[PBEsol on HSE06 geometries] aluminium nitride (AlN), nearest-neighbor B_Al–B_Al pair, charge -1, spin 1/2, about C1 symmetry, nucleus: Al with 4 N at 1.88 to 2.01 Å, 3.18 Å from the atom with the most spin (remark: this charge is never the stable one): ²⁷Al quadrupolar coupling constant = 7.85 MHz, net spin within the atom's Voronoi cell = 0.023 electrons